At the HSE level, aluminum substituting for silicon next to nitrogen substituting for oxygen in α-quartz SiO2 in P3221 (in its lowest form at each charge) (remark: the pair may not be bound; the supercell may bias an open shell's anisotropy; not checked against measurements) shows a change in formation energy at a hydrostatic volume change of -1.5% (charge -1, Fermi level at the valence band top) of 40 meV, a change in formation energy at a hydrostatic volume change of +1.5% (charge -1, Fermi level at the valence band top) of -41 meV, a change in formation energy at -2% biaxial strain in the (001) plane (charge -1, Fermi level at the valence band top) of 115 meV, a change in formation energy at +2% biaxial strain in the (001) plane (charge -1, Fermi level at the valence band top) of -130 meV, a change in formation energy at -1% strain under uniaxial stress along [100] in the most favourable orientation (charge -1, Fermi level at the valence band top) of 11 meV and a change in formation energy at +1% strain under uniaxial stress along [100] in the most favourable orientation (charge -1, Fermi level at the valence band top) of -56 meV.
According to r²SCAN, a Zn atom (bonded to 4 O; 2.09 Å from the defect) at an O vacancy (charge +2; the missing O was bonded to 1 In, 1 Ga and 1 Zn; nearest metals Ga at 1.9 Å, Zn at 2.1 Å, In at 3.0 Å, In at 3.1 Å and In at 3.4 Å) in non-crystalline In–Ga–Zn oxide with [In]:[Ga]:[Zn] = 1:2:1 (remark: not checked against measurements; a learned potential made the glass; the structure isn't a minimum in HSE06; includes a lasting rearrangement of the glass; without the cell's charged background, about 0.2 eV higher per unit of positive charge; with the core hole its sign may differ) has an initial-state Zn 1s binding-energy shift (relative to its element's mean in the defect-free film) of 0.24 eV and an initial-state Zn 1s binding-energy shift (relative to the same atom without the defect) of 0.17 eV.
According to ωB97M-V//r2SCAN+rVV10, MeOH adsorbed on GaN(10-10), with one F on each top Ga and one H on each top N (coverage 1.01 per nm², intact) (remark: not checked against measurements) has an adsorption energy (negative if bound) of -0.83 eV.
At the HSE06 on r2SCAN+rVV10 geometries level, wurtzite GaN co-doped with Mg (16.7% of cation sites) and Ti (16.7% of cation sites) ((0001) film at 0% biaxial strain, one quasi-random Ga32Mg8Ti8N48 cell, uniform polarization reversal through the layered hexagonal structure) shows a theoretical band gap (at the transition state) of 2.19 eV.